{"formula": "Cu3Au-type Pt₃Ni", "xc": "r²SCAN", "average volume per atom [Å³/atom]": 14.3}
{"formula": "Cu₅Ru", "sg": "R32, no. 155", "xc": "r2SCAN+SOC", "average volume per atom [Å³/atom]": 12.0}
{"formula": "Si₂GeSn", "sg": "Fmm2, no. 42", "case": "+1% uniaxial strain along [001]", "xc": "r²SCAN", "average volume per atom [Å³/atom]": 25.5}
{"formula": "SnInNaF₆", "sg": "P312, no. 149", "case": "+1% biaxial strain in the (0001) plane", "xc": "GGA-PBEsol", "average volume per atom [Å³/atom]": 18.1}
{"formula": "AgLiNaAs", "sg": "F4̄3m, no. 216", "xc": "PET-MAD-S 1.6 (machine-learned potential)", "average volume per atom [Å³/atom]": 17.7}
{"formula": "Al₄Ti₂Ta", "sg": "I4/mmm, no. 139", "xc": "r²SCAN", "average volume per atom [Å³/atom]": 16.2}
{"formula": "RhMoZrHf", "sg": "P4mm, no. 99", "case": "at 6 GPa", "xc": "r2SCAN+SOC", "average volume per atom [Å³/atom]": 17.3}
{"formula": "Cd₅S₂Se₃", "sg": "R3m, no. 160", "xc": "PET-OMat-S (machine-learned potential)", "average volume per atom [Å³/atom]": 28.4}